When V2MnAg2RaO8 (space group P-3, trigonal) is calculated with r2SCAN+U, the mean free path at which the normalized cumulative κph reaches 0.5 at 300 K in r²SCAN+U BTE calculations is 6.7 nm and the r2SCAN+U BTE 4ph share of heat-carrying phonon scattering at T = 300 K is 31.9 %.
When ZnSnSbP (space group Cc) is calculated with r2SCAN+rVV10, the lattice contribution to the thermal conductivity at 300 K, maximized over direction (Boltzmann equation, r2SCAN functional) is 13.67 W m⁻¹ K⁻¹.
When Ta3C (space group R-3m) is calculated with r²SCAN, the D_calc is 15.30 g cm⁻³, the decomposition energy (negative if stable) is 98 meV per atom, the cohesive energy of the solid is 8.30 eV/atom and the electronic DOS g(EF) is 0.44 per eV per atom.
When ZnAlAsSe (space group R3m) is calculated with Boltzmann equation in the hybrid HSE06, the relative coherence contribution to the lattice thermal conductivity at 300 K (BTE, HSE06) is 0.00 %, the κL,max/κL,min at 300 K (HSE06, BTE) is 1.18, the lattice contribution to the thermal conductivity at 300 K, minimized over direction (Boltzmann equation, HSE06 hybrid functional) is 16.09 W m⁻¹ K⁻¹, the mode-averaged relative phonon linewidth ⟨Γ/ω⟩ (HSE06 + BTE, 300 K) is 0.70 %, the average lattice thermal conductivity at 300 K from the Boltzmann transport equation (HSE06) is 18.01 W m⁻¹ K⁻¹ and the isotropically averaged κph for 20 nm grains at 300 K at the HSE06 level is 4.35 W m⁻¹ K⁻¹.